Q: What does rVV10 give for PdTe2Br6 (P-1) (at 8 GPa)?
A: The mh* (harmonic average over directions) is 0.610 m_0.

Q: What does rVV10 give for C5H5FBrN (P2_1/m) (at 1.5 GPa)?
A: The mh* (harmonic average over directions) is 1.934 m_0.

Task: estimate the rev-vdW-DF2 result for C3ClN (P2_1/m) (at 3 GPa).
Answer: mh* (harmonic average over directions) 1.075 m_0

Task: estimate the r2SCAN meta-GGA result for CsLuCdS3 (Cmcm).
Answer: mh* (harmonic average over directions) 0.763 m_0

Q: What does r2SCAN meta-GGA give for Cs2Cu2ZrTe4 (P1) (remark: doubtful)?
A: The mh* (harmonic average over directions) is 0.621 m_0.

Task: estimate the r2SCAN+rVV10 result for Pt2NiPdO8 (P-1).
Answer: mh* (harmonic average over directions) 1.831 m_0

Task: estimate the GLLB-SC result for In5AlP6 (Pm) (+1.5% biaxial strain in the (010) plane).
Answer: mh* (harmonic average over directions) 0.222 m_0

Task: estimate the GGA-PBEsol result for thallium hexafluoroantimonate (TlSbF6) (R-3).
Answer: mh* (harmonic average over directions) 3.107 m_0, modulus of rigidity (Hill average) 7.09 GPa, polycrystalline Young's modulus (Hill) 18.65 GPa, energy relative to the R-3m phase -1.06 meV per atom and aggregate compressional wave velocity VP 2.162 km/s

Task: estimate the r2SCAN+SOC result for CdHgS2 (Pna21) (+1.5% biaxial strain in the (001) plane).
Answer: mh* (harmonic average over directions) 0.306 m_0

Q: What does r2SCAN meta-GGA give for Sb2MoO6 (Aea2) (remark: doubtful)?
A: The mh* (harmonic average over directions) is 3.182 m_0.

Task: estimate the MS2 result for zircon-type ytterbium arsenate (-1.5% uniaxial strain along [001]) (remark: 4f levels left out).
Answer: mh* (harmonic average over directions) 2.759 m_0

Task: estimate the GGA-PBEsol result for Na6PNbS8 (P-4m2) (remark: doubtful).
Answer: mh* (harmonic average over directions) 7.497 m_0